DFT results

Au2CuAl (I-4m2); DFT (r2SCAN); average Au Bader charge: -0.98 e; average Cu Bader charge: 0.16 e; average Al Bader charge: 1.79 e
Cs3MnH5 (I4/mcm); DFT (r2SCAN); formation energy per atom: -0.26 eV/atom
PbSiH2F8 (C2/m); r2SCAN+rVV10 shifted to the HSE06 gap; index of refraction along b at a wavelength of 589 nm: 1.51; refractive index at 589 nm for light polarized almost perpendicular to the bc plane: 1.51; refractive index at 5° from [001] at a wavelength of 589 nm: 1.58
Ca3B2N4 (Immm); r2SCAN shifted to the HSE06 gap; long-wavelength refractive index: 2.03; high-frequency relative permittivity: 4.14; index of refraction n for 589 nm light: 2.10; long-wavelength refractive-index anisotropy: 0.301; birefringence value (Δn) at λ = 589 nm: 0.348; photon energy at which the direct absorption coefficient reaches 1 μm⁻¹: 4.26 eV
C18H20Cu2I2N2O4S2 (P-1); r2SCAN+rVV10; G: 8.8 GPa; modulus of elasticity: 22.6 GPa; Poisson's ratio (μ): 0.29; density: 2.40 g/cm^3; incompressibility K: 15.6 GPa; universal anisotropy index (5G_V/GR + KV/KR − 6): 3.3
BiZrS2 (C2/c); DFT (r2SCAN); reflection dip wavelength λ_dip: 510 nm; dip reflectivity R_dip: 29 %
Y2NiGa (P21/m); DFT (r2SCAN); R(450 nm): 49 %; R(550 nm): 51 %; R(633 nm): 54 %; R(650 nm): 55 %
AgAuP3 (C2/m); DFT (r2SCAN); band gap pressure coefficient: -50.9 meV/GPa; calculated ∂Eg/∂(ln V): 3.80 eV; calculated logarithmic volume derivative of the minimum direct bandgap: 3.44 eV; incompressibility K: 74.6 GPa
ordered Ta0.75Nb0.25 (Cmcm); DFT (r2SCAN) (remark: metallic, and in good metals electrons carry most of the heat); electronic heat conductivity λe at 300 K by the Wiedemann–Franz–Lorenz law: 35 W/(m·K); B/G: 3.36; longitudinal wave speed cL: 4.32 km/s; speed of sound (transverse waves): 2.00 km/s; average sound velocity: 2.25 km/s; Debye temperature (ΘD): 255 K; minimum lattice thermal conductivity: 0.67 W/(m·K); vs experiment: Ta0.75Nb0.25 (alloy, Im-3m): Debye temperature 260 K
Pr7Pt3 (P63mc); DFT (r2SCAN); resistivity–mean free path product along the worst axis: 36.9 ×10⁻¹⁶ Ω m²
ZrIr3B4 (P63/m); DFT (r2SCAN); lightness in the CIE L*a*b* color space: 75; color coordinate a*: -2; b*: 3; chroma in the CIE L*a*b* colour space: 3
Nb2WSe4S2 (P3m1); hybrid DFT (HSE06); electron effective mass along the lightest direction: 1.2 mₑ; m*_DOS (electrons): 2.0 mₑ; effective density of states for electrons at T = 300 K: 7e+19 cm^-3; effective mass of a hole (m*h): 0.77 mₑ; minimum hole effective mass over all directions: 0.71 mₑ; largest principal hole effective mass: 0.80 mₑ
RbTiIO6 (P312); r2SCAN shifted to the HSE06 gap; ordinary-ray index of refraction at a wavelength of 589 nm: 1.91; RI at 589 nm (along c): 1.77
Eu2GeMoO8 (I-4); DFT (r2SCAN); number of 5d electrons per europium atom in filled states: 1.1; DOS-weighted average of E − E_VBM over occupied Eu 5d states: -3.23 eV; number of 4f electrons per europium atom in filled states: 6.2; DOS-weighted average of E − E_VBM over occupied Eu 4f states: -1.00 eV; number of 4s electrons per germanium atom in filled states: 0.6; DOS-weighted average of E − E_VBM over occupied Ge 4s states: -6.45 eV
Ti2CoAl3 (P63/mmc); DFT (r2SCAN); R(450 nm): 53 %; R(550 nm): 56 %; R(633 nm): 56 %; R(650 nm): 57 %
RbCuTeSe3 (P21/m); r2SCAN+rVV10; average atomic basin volume of rubidium from Bader analysis: 27.8 Å3; average atomic basin volume of copper from Bader analysis: 13.9 Å3; average atomic basin volume of tellurium from Bader analysis: 22.3 Å3; average atomic basin volume of selenium from Bader analysis: 33.4 Å3
Zr2TiSn (P4/mmm); DFT (r2SCAN) (remark: metallic, and in good metals electrons carry most of the heat); B/G: 2.54; longitudinal wave speed cL: 4.72 km/s; speed of sound (transverse waves): 2.40 km/s; average sound velocity: 2.69 km/s; Debye temperature (ΘD): 289 K; minimum lattice thermal conductivity: 0.69 W/(m·K)
Ca2Ni2Al3 (C2/m); DFT (r2SCAN); elastic stiffness constant C46: 3.2 GPa
Ca6O5F (C2/m); DFT (r2SCAN); shortest Ca–O distance: 2.32 angstrom; shortest Ca–F distance: 2.48 angstrom
YPt5Al2 (I4/mmm); DFT (r2SCAN); lightness in the CIE L*a*b* color space: 77; color coordinate a*: 0.00; b*: -2; chroma in the CIE L*a*b* colour space: 2
Ra2LuSbO6 (Fm-3m); DFT (r2SCAN); formation energy per atom: -2.87 eV/atom
MgPt2Zn2 (C2/m); DFT (r2SCAN); D(EF) with spin-orbit interaction: 0.33 per eV per atom; atomization energy per atom with SOC: 3.57 eV/atom
AgMo6Se4S4 (P1); DFT (r2SCAN); Vzz at the Ag nucleus: 6.34 ×10²¹ V/m²; η of the EFG at Ag: 0.69
Ta3Nb4Pd (Pmmm); DFT (r2SCAN); average atomic basin volume of tantalum from Bader analysis: 18.3 Å3; average atomic basin volume of niobium from Bader analysis: 16.5 Å3; average atomic basin volume of palladium from Bader analysis: 19.8 Å3